Calculated properties

P on C's site next to a vacancy of Si in 4H-SiC in P63mc (4H polytype, charge -3, C3v symmetry, atom: the defect's P, with 3 Si as neighbours) was studied in r2SCAN meta-GGA, where its single-atom spring constant k_max along the stiffest direction with all other atoms clamped equals 20.4 eV/Å², its on-site force constant along the intermediate principal axis (all other atoms fixed) equals 20.2 eV/Å² and its on-site IFC (softest axis, other atoms fixed) equals 12.2 eV/Å².

A complex of a nitrogen-for-oxygen substitution and a scandium-for-hafnium substitution in HfO2 in Pca2_1, no. 29 (charge +2, at a 3-fold site of O, C1 symmetry, atom: the defect's N, with 2 O, 1 Sc and 1 Hf as neighbours) was studied in r2SCAN meta-GGA, where its single-atom spring constant k_max along the stiffest direction with all other atoms clamped equals 32.3 eV/Å², its on-site force constant along the intermediate principal axis (all other atoms fixed) equals 16.3 eV/Å² and its on-site IFC (softest axis, other atoms fixed) equals 15.3 eV/Å².

A complex of a phosphorus-for-nitrogen substitution and a gallium interstitial in wurtzite GaN (charge +3, Cs symmetry, atom: the defect's P, with 5 Ga as neighbours) was studied in r2SCAN meta-GGA, where its single-atom spring constant k_max along the stiffest direction with all other atoms clamped equals 20.9 eV/Å², its on-site force constant along the intermediate principal axis (all other atoms fixed) equals 20.2 eV/Å² and its on-site IFC (softest axis, other atoms fixed) equals 16.8 eV/Å².

N on O's site next to a vacancy of Al in θ-Al2O3 in C2/m (charge 0, at a 3-fold site of O, Cs symmetry, atom: the defect's N, with 1 O as neighbours) was studied in r2SCAN meta-GGA, where its single-atom spring constant k_max along the stiffest direction with all other atoms clamped equals 54.7 eV/Å², its on-site force constant along the intermediate principal axis (all other atoms fixed) equals 5.36 eV/Å² and its on-site IFC (softest axis, other atoms fixed) equals 3.74 eV/Å².

S on O's site in bixbyite In2O3 in Ia-3 (charge 0, C1 symmetry, atom: the defect's S, with 4 In and 2 O as neighbours) was studied in r2SCAN meta-GGA, where its single-atom spring constant k_max along the stiffest direction with all other atoms clamped equals 23.7 eV/Å², its on-site force constant along the intermediate principal axis (all other atoms fixed) equals 11.3 eV/Å² and its on-site IFC (softest axis, other atoms fixed) equals 9.33 eV/Å².

Within r2SCAN meta-GGA, a complex of a substitutional aluminum atom and a substitutional carbon atom in alpha-Ge (at the measured lattice, charge -1, C3v symmetry, atom: the defect's C, with 1 Al and 3 Ge as neighbours) is found to have a single-atom spring constant k_max along the stiffest direction with all other atoms clamped of 13.1 eV/Å², an on-site force constant along the intermediate principal axis (all other atoms fixed) of 10.8 eV/Å² and an on-site IFC (softest axis, other atoms fixed) of 10.8 eV/Å².

Within r2SCAN meta-GGA, interstitial P in zinc-blende GaP in F-43m (charge -1, C2 symmetry, atom: the defect's P, with 1 P and 2 Ga as neighbours) is found to have a single-atom spring constant k_max along the stiffest direction with all other atoms clamped of 20.3 eV/Å², an on-site force constant along the intermediate principal axis (all other atoms fixed) of 13.4 eV/Å² and an on-site IFC (softest axis, other atoms fixed) of 6.49 eV/Å².

Within r2SCAN meta-GGA, N on O's site next to N on O's site in cubic Y2O3 in Ia-3 (charge +1, C2 symmetry, atom: one of the defect's two N, with 1 N and 3 Y as neighbours) is found to have a single-atom spring constant k_max along the stiffest direction with all other atoms clamped of 31.5 eV/Å², an on-site force constant along the intermediate principal axis (all other atoms fixed) of 8.77 eV/Å² and an on-site IFC (softest axis, other atoms fixed) of 3.87 eV/Å².